crystal  space group  system  functional  result
PdNbSe  P2₁3  -  r2SCAN meta-GGA  density 8.001 g/cm³; mean distance to the nearest neighbour 2.589 Å; lattice constant a 6.136 Å; mean distance from the Nb site to its 4 nearest neighbours 2.595 Å
B₂AsN  R3m  -  r2SCAN meta-GGA  density 4.708 g/cm³; mean distance to the nearest neighbour 1.720 Å; lattice constant a 3.031 Å; lattice constant c 29.42 Å; mean distance from the N site to its 4 nearest neighbours 1.751 Å
Sc₂VAsO₈  Amm2  -  r2SCAN meta-GGA  density 3.667 g/cm³; mean distance to the nearest neighbour 1.757 Å; lattice constant a 6.622 Å; lattice constant b 5.629 Å; lattice constant c 8.353 Å; mean distance from the As site to its 4 nearest neighbours 1.699 Å
CaZn₂O₃  I4̄m2  -  r2SCAN meta-GGA  density 4.478 g/cm³; mean distance to the nearest neighbour 2.033 Å; lattice constant a 3.436 Å; mean distance from the Ca site to its 4 nearest neighbours 2.213 Å
HfPt₆Al  Amm2  -  r2SCAN meta-GGA  density 18.52 g/cm³; mean distance to the nearest neighbour 2.762 Å; lattice constant a 7.889 Å; lattice constant b 5.596 Å; lattice constant c 16.77 Å; mean distance from the Pt site to its 12 nearest neighbours 2.794 Å
ZrSnO₄  Pmmm  -  HSE06 hybrid DFT  density 6.093 g/cm³; mean distance to the nearest neighbour 2.076 Å
Mg2TaPt4Si3  P-4m2  -  r2SCAN meta-GGA  density 10.76 g/cm³; mean distance to the nearest neighbour 2.528 Å; lattice constant a 3.956 Å; lattice constant c 10.79 Å; mean distance from the Mg site to its 16 nearest neighbours 3.185 Å
Au₂AlBO₄  I4̄  -  r2SCAN meta-GGA  density 9.263 g/cm³; mean distance to the nearest neighbour 1.758 Å; lattice constant a 4.829 Å; lattice constant c 7.620 Å; mean distance from the Au site to its 4 nearest neighbours 2.447 Å
K₂PdH₃Cl  Amm2  -  HSE06 hybrid DFT  density 2.641 g/cm³; mean distance to the nearest neighbour 2.072 Å; lattice constant a 3.939 Å; lattice constant b 9.215 Å; lattice constant c 7.730 Å; mean distance from the H site to its first shell of neighbours 1.617 Å
MnGaAl₃  Imma  antiferromagnetic order between adjacent (110) planes  GGA-PBEsol  density 4.516 g/cm³; mean distance to the nearest neighbour 2.433 Å
CaPb2Te2Se  Immm  -  r2SCAN meta-GGA  density 6.728 g/cm³; mean distance to the nearest neighbour 3.129 Å; lattice constant a 4.491 Å; lattice constant b 6.404 Å; lattice constant c 13.54 Å; mean distance from the Ca site to its 6 nearest neighbours 3.180 Å
CoPdAuAgSn₄  Cm  -  GGA-PBEsol  density 9.825 g/cm³; mean distance to the nearest neighbour 2.630 Å; lattice constant a 12.93 Å; lattice constant b 4.122 Å; lattice constant c 7.180 Å; β of the conventional cell 123.4 °
Ta₂Ag  Fmmm  -  GGA-PBEsol  density 15.08 g/cm³; mean distance to the nearest neighbour 2.785 Å; lattice constant a 3.506 Å; lattice constant b 4.328 Å; lattice constant c 13.64 Å; mean distance from the Ag site to its 12 nearest neighbours 2.943 Å
Cu₂TiCl₆  R3  -  r2SCAN+D3(BJ)  density 3.338 g/cm³; mean distance to the nearest neighbour 2.226 Å; lattice constant a 6.229 Å; lattice constant c 17.22 Å; mean distance from the Ti site to its 6 nearest neighbours 2.365 Å
HfNbSe₃Te  Pm  -  r2SCAN+rVV10  density 7.123 g/cm³; mean distance to the nearest neighbour 2.655 Å; lattice constant a 6.349 Å; lattice constant b 3.656 Å; lattice constant c 12.78 Å; β of the conventional cell 90.14 °
Ti₄MnAu₃  P4/mmm  -  r2SCAN meta-GGA  density 10.89 g/cm³; mean distance to the nearest neighbour 2.728 Å; lattice constant a 2.995 Å; lattice constant c 14.24 Å; mean distance from the Au site to its 14 nearest neighbours 3.005 Å